Calculated properties

Compound & Symmetry & Theory & Result \\
\hline
Ti$_6$CoZn$_5$ & Immm, orthorhombic & r2SCAN & plasma frequency ω$_p$ 1.60 eV; Fermi-surface rms average of v$_F$ 1.93 ×10⁵ m/s; ρλ 40.1 ×10⁻¹⁶ Ω m²; smallest principal plasma frequency 1.40 eV; highest plasma frequency ω$_p$ in any direction 1.88 eV; electrical resistivity times electron mean free path (ρ·λ) for transport along the best axis 30.8 ×10⁻¹⁶ Ω m² \\
Fe7Ga12 & P-1 & r2SCAN & plasma frequency ω$_p$ 3.77 eV; Fermi-surface rms average of v$_F$ 4.29 ×10⁵ m/s; ρλ 19.2 ×10⁻¹⁶ Ω m²; smallest principal plasma frequency 3.39 eV; highest plasma frequency ω$_p$ in any direction 4.15 eV; electrical resistivity times electron mean free path (ρ·λ) for transport along the best axis 16.4 ×10⁻¹⁶ Ω m² \\
Cs$_2$AgAuCl$_6$ & Fm$\bar{3}$m, cubic & r2SCAN+rVV10 & plasma frequency ω$_p$ 2.88 eV; Fermi-surface rms average of v$_F$ 6.02 ×10⁵ m/s; ρλ 37.7 ×10⁻¹⁶ Ω m² \\
LaCo$_2$Si$_4$ & Pnma, orthorhombic & r2SCAN & plasma frequency ω$_p$ 2.47 eV; Fermi-surface rms average of v$_F$ 3.40 ×10⁵ m/s; ρλ 29.7 ×10⁻¹⁶ Ω m²; smallest principal plasma frequency 1.32 eV; highest plasma frequency ω$_p$ in any direction 3.35 eV; electrical resistivity times electron mean free path (ρ·λ) for transport along the best axis 16.8 ×10⁻¹⁶ Ω m² \\
HfV2Al4 & I4/mmm & r2SCAN & plasma frequency ω$_p$ 1.95 eV; Fermi-surface rms average of v$_F$ 3.16 ×10⁵ m/s; ρλ 43.7 ×10⁻¹⁶ Ω m²; smallest principal plasma frequency 1.42 eV; highest plasma frequency ω$_p$ in any direction 2.16 eV; electrical resistivity times electron mean free path (ρ·λ) for transport along the best axis 34.9 ×10⁻¹⁶ Ω m² \\
Dy2MgGe2 & P4/mbm & r2SCAN & plasma frequency ω$_p$ 2.66 eV; Fermi-surface rms average of v$_F$ 4.94 ×10⁵ m/s; ρλ 35.5 ×10⁻¹⁶ Ω m²; smallest principal plasma frequency 2.32 eV; highest plasma frequency ω$_p$ in any direction 3.24 eV; electrical resistivity times electron mean free path (ρ·λ) for transport along the best axis 23.8 ×10⁻¹⁶ Ω m² \\
Sr2YRh4Sn3 & P-4m2 & r2SCAN & plasma frequency ω$_p$ 2.84 eV; Fermi-surface rms average of v$_F$ 3.87 ×10⁵ m/s; ρλ 24.1 ×10⁻¹⁶ Ω m²; smallest principal plasma frequency 2.12 eV; highest plasma frequency ω$_p$ in any direction 3.14 eV; electrical resistivity times electron mean free path (ρ·λ) for transport along the best axis 19.6 ×10⁻¹⁶ Ω m² \\
LaPaPt2Ge2 & P-3m1 & r2SCAN & plasma frequency ω$_p$ 1.50 eV; Fermi-surface rms average of v$_F$ 2.48 ×10⁵ m/s; ρλ 55.8 ×10⁻¹⁶ Ω m²; smallest principal plasma frequency 0.93 eV; highest plasma frequency ω$_p$ in any direction 1.71 eV; electrical resistivity times electron mean free path (ρ·λ) for transport along the best axis 44.1 ×10⁻¹⁶ Ω m² \\
AlHf$_3$N$_2$ & P6$_3$/mmc, hexagonal & r2SCAN & plasma frequency ω$_p$ 2.94 eV; Fermi-surface rms average of v$_F$ 4.07 ×10⁵ m/s; ρλ 24.7 ×10⁻¹⁶ Ω m²; smallest principal plasma frequency 2.68 eV; highest plasma frequency ω$_p$ in any direction 3.06 eV; electrical resistivity times electron mean free path (ρ·λ) for transport along the best axis 21.4 ×10⁻¹⁶ Ω m² \\
CrRh$_2$ & Cmcm, orthorhombic & r2SCAN & plasma frequency ω$_p$ 3.62 eV; Fermi-surface rms average of v$_F$ 2.81 ×10⁵ m/s; ρλ 12.1 ×10⁻¹⁶ Ω m²; smallest principal plasma frequency 2.48 eV; highest plasma frequency ω$_p$ in any direction 4.66 eV; electrical resistivity times electron mean free path (ρ·λ) for transport along the best axis 8.20 ×10⁻¹⁶ Ω m² \\
TiMo$_2$Se$_2$S$_4$ & P3m1, trigonal & r2SCAN+rVV10 & plasma frequency ω$_p$ 0.35 eV; Fermi-surface rms average of v$_F$ 1.59 ×10⁵ m/s; ρλ 720 ×10⁻¹⁶ Ω m²; smallest principal plasma frequency 0.20 eV; highest plasma frequency ω$_p$ in any direction 0.40 eV; electrical resistivity times electron mean free path (ρ·λ) for transport along the best axis 550 ×10⁻¹⁶ Ω m² \\
Ca$_6$Ag$_5$ & Immm, orthorhombic & r2SCAN & plasma frequency ω$_p$ 3.99 eV; Fermi-surface rms average of v$_F$ 4.60 ×10⁵ m/s; ρλ 16.0 ×10⁻¹⁶ Ω m²; smallest principal plasma frequency 3.54 eV; highest plasma frequency ω$_p$ in any direction 4.60 eV; electrical resistivity times electron mean free path (ρ·λ) for transport along the best axis 13.5 ×10⁻¹⁶ Ω m² \\
MnAu7 & I4/mmm & r2SCAN & plasma frequency ω$_p$ 7.21 eV; Fermi-surface rms average of v$_F$ 11.3 ×10⁵ m/s; ρλ 11.2 ×10⁻¹⁶ Ω m²; smallest principal plasma frequency 6.82 eV; highest plasma frequency ω$_p$ in any direction 7.39 eV; electrical resistivity times electron mean free path (ρ·λ) for transport along the best axis 10.6 ×10⁻¹⁶ Ω m² \\
CuFe$_2$Se$_4$ & Fd$\bar{3}$m, cubic & r2SCAN & plasma frequency ω$_p$ 2.47 eV; Fermi-surface rms average of v$_F$ 2.59 ×10⁵ m/s; ρλ 22.5 ×10⁻¹⁶ Ω m² \\
ThGa & Pnma & r2SCAN & plasma frequency ω$_p$ 3.06 eV; Fermi-surface rms average of v$_F$ 3.62 ×10⁵ m/s; ρλ 20.5 ×10⁻¹⁶ Ω m²; smallest principal plasma frequency 2.13 eV; highest plasma frequency ω$_p$ in any direction 4.19 eV; electrical resistivity times electron mean free path (ρ·λ) for transport along the best axis 11.6 ×10⁻¹⁶ Ω m² \\
vanadium disulfide (VS$_2$) & R$\bar{3}$m, rhombohedral & r2SCAN+rVV10 & plasma frequency ω$_p$ 0.78 eV; Fermi-surface rms average of v$_F$ 1.83 ×10⁵ m/s; ρλ 187 ×10⁻¹⁶ Ω m²; smallest principal plasma frequency 0.38 eV; highest plasma frequency ω$_p$ in any direction 0.91 eV; electrical resistivity times electron mean free path (ρ·λ) for transport along the best axis 138 ×10⁻¹⁶ Ω m² \\
Nb3VSn2C2 & P3m1 & r2SCAN & plasma frequency ω$_p$ 5.03 eV; Fermi-surface rms average of v$_F$ 5.31 ×10⁵ m/s; ρλ 11.4 ×10⁻¹⁶ Ω m²; smallest principal plasma frequency 3.46 eV; highest plasma frequency ω$_p$ in any direction 5.66 eV; electrical resistivity times electron mean free path (ρ·λ) for transport along the best axis 9.24 ×10⁻¹⁶ Ω m² \\
Ba$_2$LaZn$_6$ & P6/mmm, hexagonal & r2SCAN & plasma frequency ω$_p$ 3.43 eV; Fermi-surface rms average of v$_F$ 3.24 ×10⁵ m/s; ρλ 15.4 ×10⁻¹⁶ Ω m²; smallest principal plasma frequency 3.33 eV; highest plasma frequency ω$_p$ in any direction 3.63 eV; electrical resistivity times electron mean free path (ρ·λ) for transport along the best axis 13.3 ×10⁻¹⁶ Ω m² \\
Ti$_4$FeIr$_5$ & P4/mmm, tetragonal & r2SCAN & plasma frequency ω$_p$ 4.52 eV; Fermi-surface rms average of v$_F$ 3.90 ×10⁵ m/s; ρλ 9.89 ×10⁻¹⁶ Ω m²; smallest principal plasma frequency 2.31 eV; highest plasma frequency ω$_p$ in any direction 5.29 eV; electrical resistivity times electron mean free path (ρ·λ) for transport along the best axis 7.36 ×10⁻¹⁶ Ω m² \\
Y$_6$Rh$_2$N & P2$_1$/c, monoclinic & r2SCAN & plasma frequency ω$_p$ 1.88 eV; Fermi-surface rms average of v$_F$ 2.00 ×10⁵ m/s; ρλ 30.3 ×10⁻¹⁶ Ω m²; smallest principal plasma frequency 1.67 eV; highest plasma frequency ω$_p$ in any direction 2.00 eV; electrical resistivity times electron mean free path (ρ·λ) for transport along the best axis 28.6 ×10⁻¹⁶ Ω m² \\
Ti6NbNi5 & Cmmm & r2SCAN & plasma frequency ω$_p$ 2.91 eV; Fermi-surface rms average of v$_F$ 2.29 ×10⁵ m/s; ρλ 14.3 ×10⁻¹⁶ Ω m²; smallest principal plasma frequency 2.68 eV; highest plasma frequency ω$_p$ in any direction 3.07 eV; electrical resistivity times electron mean free path (ρ·λ) for transport along the best axis 13.0 ×10⁻¹⁶ Ω m² \\
SrAu$_2$Sb$_2$ & P2$_1$/m, monoclinic & r2SCAN+rVV10 & plasma frequency ω$_p$ 3.90 eV; Fermi-surface rms average of v$_F$ 7.38 ×10⁵ m/s; ρλ 26.2 ×10⁻¹⁶ Ω m²; smallest principal plasma frequency 2.27 eV; highest plasma frequency ω$_p$ in any direction 4.59 eV; electrical resistivity times electron mean free path (ρ·λ) for transport along the best axis 20.2 ×10⁻¹⁶ Ω m² \\
FeNiPt$_4$ & Cmmm, orthorhombic & r2SCAN & plasma frequency ω$_p$ 6.30 eV; Fermi-surface rms average of v$_F$ 6.44 ×10⁵ m/s; ρλ 9.38 ×10⁻¹⁶ Ω m²; smallest principal plasma frequency 5.62 eV; highest plasma frequency ω$_p$ in any direction 6.66 eV; electrical resistivity times electron mean free path (ρ·λ) for transport along the best axis 8.10 ×10⁻¹⁶ Ω m² \\
BaRhSiN & P4/nmm, tetragonal & r2SCAN & plasma frequency ω$_p$ 1.55 eV; Fermi-surface rms average of v$_F$ 4.60 ×10⁵ m/s; ρλ 101 ×10⁻¹⁶ Ω m²; smallest principal plasma frequency 0.78 eV; highest plasma frequency ω$_p$ in any direction 1.81 eV; electrical resistivity times electron mean free path (ρ·λ) for transport along the best axis 75.6 ×10⁻¹⁶ Ω m² \\
FeNiPt3 & C2/c & r2SCAN & plasma frequency ω$_p$ 4.87 eV; Fermi-surface rms average of v$_F$ 3.99 ×10⁵ m/s; ρλ 11.5 ×10⁻¹⁶ Ω m²; smallest principal plasma frequency 4.16 eV; highest plasma frequency ω$_p$ in any direction 5.54 eV; electrical resistivity times electron mean free path (ρ·λ) for transport along the best axis 9.04 ×10⁻¹⁶ Ω m² \\
KHPo & Pm, monoclinic & r2SCAN+rVV10 & plasma frequency ω$_p$ 4.07 eV; Fermi-surface rms average of v$_F$ 7.17 ×10⁵ m/s; ρλ 33.7 ×10⁻¹⁶ Ω m²; smallest principal plasma frequency 0.70 eV; highest plasma frequency ω$_p$ in any direction 6.97 eV; electrical resistivity times electron mean free path (ρ·λ) for transport along the best axis 13.0 ×10⁻¹⁶ Ω m² \\
Sr5InGa2 & I4/mcm & r2SCAN & plasma frequency ω$_p$ 1.74 eV; Fermi-surface rms average of v$_F$ 2.61 ×10⁵ m/s; ρλ 45.9 ×10⁻¹⁶ Ω m²; smallest principal plasma frequency 1.40 eV; highest plasma frequency ω$_p$ in any direction 1.89 eV; electrical resistivity times electron mean free path (ρ·λ) for transport along the best axis 40.6 ×10⁻¹⁶ Ω m² \\
Sc$_2$MgNb & Cmmm, orthorhombic & r2SCAN & plasma frequency ω$_p$ 3.80 eV; Fermi-surface rms average of v$_F$ 3.55 ×10⁵ m/s; ρλ 13.1 ×10⁻¹⁶ Ω m²; smallest principal plasma frequency 3.24 eV; highest plasma frequency ω$_p$ in any direction 4.08 eV; electrical resistivity times electron mean free path (ρ·λ) for transport along the best axis 11.5 ×10⁻¹⁶ Ω m² \\
Hf$_3$Rh$_2$PdGaAl$_2$ & Amm2, orthorhombic & r2SCAN & plasma frequency ω$_p$ 3.22 eV; Fermi-surface rms average of v$_F$ 3.83 ×10⁵ m/s; ρλ 21.1 ×10⁻¹⁶ Ω m²; smallest principal plasma frequency 1.72 eV; highest plasma frequency ω$_p$ in any direction 5.01 eV; electrical resistivity times electron mean free path (ρ·λ) for transport along the best axis 10.2 ×10⁻¹⁶ Ω m² \\
Y8Ge3BiTe4 & R-3m & r2SCAN+rVV10 & plasma frequency ω$_p$ 2.74 eV; Fermi-surface rms average of v$_F$ 7.01 ×10⁵ m/s; ρλ 46.4 ×10⁻¹⁶ Ω m²; smallest principal plasma frequency 2.68 eV; highest plasma frequency ω$_p$ in any direction 2.77 eV; electrical resistivity times electron mean free path (ρ·λ) for transport along the best axis 45.7 ×10⁻¹⁶ Ω m² \\
PdCu$_2$Ga$_8$ & C2/m, monoclinic & r2SCAN & plasma frequency ω$_p$ 6.81 eV; Fermi-surface rms average of v$_F$ 9.33 ×10⁵ m/s; ρλ 10.4 ×10⁻¹⁶ Ω m²; smallest principal plasma frequency 5.93 eV; highest plasma frequency ω$_p$ in any direction 7.53 eV; electrical resistivity times electron mean free path (ρ·λ) for transport along the best axis 8.70 ×10⁻¹⁶ Ω m² \\
Ca2Ir3CuGe4 & P-4m2 & r2SCAN & plasma frequency ω$_p$ 4.14 eV; Fermi-surface rms average of v$_F$ 4.74 ×10⁵ m/s; ρλ 14.5 ×10⁻¹⁶ Ω m²; smallest principal plasma frequency 2.74 eV; highest plasma frequency ω$_p$ in any direction 4.69 eV; electrical resistivity times electron mean free path (ρ·λ) for transport along the best axis 11.6 ×10⁻¹⁶ Ω m² \\